Formula & Space group & System & Method & Remark & Result & expt. \\
\hline
chalcopyrite-type LiPN$_{2}$(110) surface & - & 4.8 Å thin film & HSE06@PBE & - & calculated energy gap 4.3 eV & - \\
Pb$_{4}$SnSe$_{5}$ & #12 & Au on the Pb site (site 1 of 2), sublattice concentration 1/12 & r2SCAN+SOC & doubtful: it includes the strain energy of another functional's geometry & ΔE$_{sub}$ 1.8 eV & - \\
RbHg2 & Imma & - & r²SCAN & - & DOS within ~0.2 eV of E$_{F}$ 0.551 states/eV per atom & - \\
Ga$_{3}$AlIn$_{2}$N$_{6}$(10-10) surface & #157 & 9.9 Å thin film & GGA-PBEsol & - & mean nearest-neighbour (NN) spacing 1.928 Å; slab thickness between the outermost nuclei 8.147 Å; shortest interatomic distance d$_{min}$ 1.844 Å & - \\
Ta2W2Ge3Si5 & Pm & neutral Ge-on-Si antisite (site 4 of 5), 24-atom cell, from the pure elements & PET-OMAD-S (machine-learned potential) & - & energy of formation 0.5 eV & - \\
CdCuSe$_{2}$ & #160 & - & GGA-PBEsol & - & cell length a 4.019 Å; c lattice constant 20.22 Å & - \\
InTe & - & Hg on the In site in a sheet, sublattice concentration 1/18 & GGA-PBEsol & - & cell length a 4.312 Å; distance between the outermost atomic planes 5.571 Å; average distance from the dopant site to its 4 nearest neighbors 2.798 Å; per-atom area change ΔA/A$_{0}$ 1.077 % & - \\
orthorhombic ZnSiN$_{2}$ & #33 & - & GGA-PBEsol & - & heat of formation -0.9 eV per atom & - \\
TiSn$_{2}$S$_{6}$ & #12 & ultrathin sheet, number of layers: 2 & PET-OMAD-S+D3(BJ) (machine-learned potential) & - & cleaving energy 0.6 J m⁻² & - \\
Mo2VReS8 & Pmm2 & neutral Mo-on-S antisite (next to 2 Mo and 1 Re), 24-atom cell & optB88-vdW & - & DOS within ~0.4 eV of E$_{F}$ 0.326 states/eV per atom & - \\
CaCl$_{2}$(110) surface & #225 & 7.0 Å thin film & HSEsol & - & calculated minimum direct band gap 5.476 eV & bulk CaCl2 (Pnnm): band gap = 10.5 eV (single crystal, XPS and quantum yield) \\
Mo$_{2}$Pt$_{3}$Au$_{3}$ & #99 & - & LDA & - & DOS within ~0.4 eV of E$_{F}$ 1.554 states/eV per atom & - \\
HfTiS$_{2}$Se$_{2}$ & #10 & ultrathin sheet, 1 ML & GGA-PBEsol & doubtful: it includes the strain energy of another functional's geometry & heat of formation -1.3 eV per atom & - \\
KRb3Bi8 & P-4m2 & - & PET-MAD-S 1.6 (machine-learned potential) & - & G$_{VRH}$ 10.69 GPa; aggregate Young's modulus Y (VRH) 28.58 GPa; maximum phonon frequency at Γ (simulation cell) 104.6 1/cm; isotropic Poisson ratio (VRH) 0.336; aggregate compressional wave velocity V$_{P}$ 2.423 km/s; speed of sound (shear waves, polycrystal) 1.203 km/s & - \\
ScZrGa$_{2}$Ge$_{2}$(010) surface & #38 & 9.7 Å thin film & r²SCAN & - & vacuum work function 4.1 eV & - \\
GaTeCl & #58 & ultrathin sheet, number of layers: 2 & LDA & doubtful & effective mass of electrons 0.24 m_e & - \\
FeB$_{4}$ & - & slab model of the (010) surface, thickness of about 8 Å, with substitution of the outermost B by C & GGA-PBEsol & doubtful & DOS within ~0.2 eV of E$_{F}$ 0.358 states/eV per atom & - \\
Cd$_{4}$SeS$_{3}$ & #215 & - & PBE+D3 & - & CdSe–CdS mixing energy (F-43m endmembers as reference) 4.338 meV per atom & - \\
Hf$_{2}$TiC$_{3}$ & #164 & vanadium on the Ti site, sublattice concentration 1/4 & r²SCAN & - & DOS within ~0.4 eV of E$_{F}$ 0.187 states/eV per atom & - \\
GaAlN$_{2}$ & #115 & - & LDA & - & cell length a 3.119 Å; c lattice constant 8.789 Å; crystal density 4.844 g/cc; mean nearest-neighbour (NN) spacing 1.901 Å; average distance between N and its 4 nearest neighbours 1.908 Å & - \\
SnS$_{2}$ & - & neutral vacancy on the Sn sublattice in a sheet, 36-atom host supercell & HSE06@PBE & - & CBM depth below vacuum 4.9 eV & - \\
wurtzite ZnSe(10-10) surface & - & 10.3 Å thin film & PET-MAD-S 1.6 (machine-learned potential) & - & E$_{surf}$ 0.4 J m⁻² & ZnSe (F-43m): surface energy = 0.6 J/m² ((110) face, fracture energy, fracture experiments) \\
WMoSi$_{4}$(100) surface & #12 & 7.9 Å thin film & GGA-PBE & - & E$_{surf}$ 2.3 J m⁻² & - \\
ZrNiSi2 & Pmn21 & - & LDA & doubtful: it includes the strain energy of another functional's geometry & heat of formation -0.7 eV per atom & - \\